At the LAK on r2SCAN geometries level, a Zn atom (bonded to 4 O; 2.46 Å from the defect) at an O vacancy holding two H (charge +2; as one H on metal and a hydroxyl; the missing O was bonded to 2 In, 1 Ga and 1 Zn; nearest metals Ga at 2.0 Å, In at 2.2 Å, Zn at 2.5 Å, In at 2.5 Å and Zn at 3.2 Å) in InGaZnO<sub>4</sub> (amorphous) (remark: such values missed their lab check; a learned potential made the glass) shows a QCC C_Q for Zn-67 of -22.1 MHz.